Compound, Symmetry, Theory, Hyperbolic bandwidth [eV], Average interband contribution to Im(ε) in the 800–2500 nm range
SrRh2PdGa4, No. 166, r2SCAN, 0.00, 32
YZnAlGe2, P3m1, r2SCAN, 0.07, 12
TaNb2, No. 65, r2SCAN, 0.00, 13
Mg6Zn5Ga, No. 65, r2SCAN, 0.00, 58
La4As2TeSe, No. 10, r2SCAN+rVV10, 0.00, 2.7
Rb2Mo3As3, No. 187, r2SCAN+rVV10, 0.00, 4.5
NbV2W3, No. 12, r2SCAN, 0.00, 38
Sr3LaAg4, P4/mmm, r2SCAN, 0.00, 19
Sc5RhPt4, No. 123, r2SCAN, 0.00, 17
Sr2AgGa, No. 123, r2SCAN, 0.00, 23
Ta5Nb2Pt, No. 12, r2SCAN, 0.00, 65
YRhIn4, Cmcm, r2SCAN, 0.00, 36
SrAgIn11, C2/m, r2SCAN, 0.00, 94
YPtGa3, No. 107, r2SCAN, 0.00, 36
Nb5Ge, Cmmm, r2SCAN, 0.00, 58
BaMg3In9, No. 12, r2SCAN, 0.00, 69
BaYPt10, Pmmm, r2SCAN, 0.00, 46
Hf4Rh2In5, P2/m, r2SCAN, 0.00, 40
Pd2ZnIn2, No. 164, r2SCAN, 0.00, 17
Y3AgGa3, No. 12, r2SCAN, 0.00, 36
Hf3AuC, Cmcm, r2SCAN, 0.00, 32
V11Rh, Immm, r2SCAN, 0.00, 37
Pd2Pt3B2, No. 12, r2SCAN, 0.00, 36
Ni3InAs, No. 57, r2SCAN, 0.00, 41
SrPd4In6, No. 187, r2SCAN, 0.00, 51
BiSnTe2, No. 63, r2SCAN+rVV10, 0.00, 47
SrCaCuSb2, No. 36, r2SCAN+rVV10, 0.00, 10
La2ZrIrP2O2, No. 115, r2SCAN, 0.33, 7.2
LaY2Pd, No. 123, r2SCAN, 0.00, 39
Sc2TaRh9, P4/mmm, r2SCAN, 0.00, 55
Li3Au3Zn2, Immm, r2SCAN, 0.00, 46
Ba2Au4In3Sb, P-4m2, r2SCAN, 0.00, 40